DFT-r2SCAN predicts that the Ni_{i} defect in wurtzite-derived manganese germanium nitride has a relaxation volume Ω_rel of an interstitial nickel atom of 11.6 Å3 and a total magnetic moment of the cell with one extra Ni atom relative to the pristine cell of 0.00 Bohr magnetons.
DFT-r2SCAN gives the Ni_{i} defect in cubic Sr4Bi6O19 [I23] (remark: with one Bi atom pushed out of its site) a relaxation volume Ω_rel of an interstitial nickel atom of 2.9 Å3.
r2SCAN+rVV10 predicts that the Ni_{i} defect in rhombohedral CuGeAsTe [R3m] (remark: with one Cu atom pushed out of its site) has a relaxation volume Ω_rel of an interstitial nickel atom of 8.5 Å3.
DFT-r2SCAN predicts that the Ni_{i} defect in orthorhombic Pd5Al2Si [Pbam] has a relaxation volume Ω_rel of an interstitial nickel atom of 26.1 Å3 and a total magnetic moment of the cell with one extra Ni atom relative to the pristine cell of 0.00 Bohr magnetons.
DFT-r2SCAN gives the Ni_{i} defect in rhombohedral InAlO2 [R-3m] a relaxation volume Ω_rel of an interstitial nickel atom of 18.2 Å3 and a total magnetic moment of the cell with one extra Ni atom relative to the pristine cell of 0.00 Bohr magnetons.
DFT-r2SCAN gives interstitial Ni in ZnRuO4 [P2/c] a relaxation volume Ω_rel of an interstitial nickel atom of 10.3 Å3 and a total magnetic moment of the cell with one extra Ni atom relative to the pristine cell of 1.94 Bohr magnetons.
DFT-r2SCAN predicts that the Ni_{i} defect in monoclinic CsC2N5 [C2/c] has a relaxation volume Ω_rel of an interstitial nickel atom of 41.1 Å3 and a total magnetic moment of the cell with one extra Ni atom relative to the pristine cell of 0.00 Bohr magnetons.
DFT-r2SCAN predicts that interstitial Ni in GdGaO3 [Pnma] has a relaxation volume Ω_rel of an interstitial nickel atom of 19.8 Å3 and a total magnetic moment of the cell with one extra Ni atom relative to the pristine cell of 0.00 Bohr magnetons.